Simulation summary

We ran r2SCAN on r2SCAN+rVV10 geometries on a surface Al atom (bonded to 3 N; 1.9 Å below the adsorbate-free surface's top heavy atom) beside intact adsorbed InMe3 on F-covered AlN(0001) (3 F per 4 topmost Al) (adsorbate coverage of 1.00 per nm²) (remark: the slab has an unscreened polarization field; partly dissociated, with a bond stretched by over 18%; at best metastable, as a reacted form is lower; a bond of the surface opens) and found that its ground-state Bader charge of Al is 2.39 e and its Q$_{Bader}$ of Al (final state, incl. core-hole charge) is 2.57 e.
We ran r2SCAN on r2SCAN+rVV10 geometries on a surface Al atom (bonded to 3 O, and to Cl of the adsorbate; 0.7 Å above the adsorbate-free surface's top heavy atom) beside intact adsorbed WOCl4 on clean (0001) face of Al$_2$O$_3$ in the alpha phase (adsorbate coverage of 0.73 per nm²) (remark: partly dissociated, with a bond stretched by over 18%; at best metastable, as a reacted form is lower; a bond of the surface opens) and found that its ground-state Bader charge of Al is 2.47 e and its Q$_{Bader}$ of Al (final state, incl. core-hole charge) is 2.88 e.